We ran HSE06 hybrid DFT on trigonal NiAsO3 [P-31m, No. 162] and found that its cell volume per atom is 13 Å^3/atom.